First-principles data

When V₃Mo (Fm3̄m) is calculated with r²SCAN, the bulk modulus is 213 GPa.